Simulation summary

Crystal, System, Method, Remark, Result
α-cristobalite SiO2(101) with 4.9 single silanols per nm², "reaction O-H* + VOCl3 → O-VCl3(OH)* (addition across a double bond), 1.63 nm² cell", r2SCAN+rVV10, not checked against measurements, E_ads before reaction (negative = bound) -0.52 eV; energy change on going from the separated reactants to the product -0.16 eV
"Si(100)-2×1 saturated with coadsorbed NH₂ and H (one pair per dimer, all NH₂ on one side of the row)", "reaction N-H* + ZrCp(NMe2)3 → N-Zr(C5H5)(NMe2)2* + HNMe2 (first ligand exchange), 1.18 nm² surface cell", RPBE//r2SCAN+rVV10, not checked against measurements, adsorption energy E_ads of the reactant (negative = exothermic) 0.45 eV; energy of reaction ΔE_r (reactants and products both separated) 0.21 eV; ΔE_rxn from separated reactants to products still adsorbed on the surface 1.21 eV; volatile by-product desorption energy -1.00 eV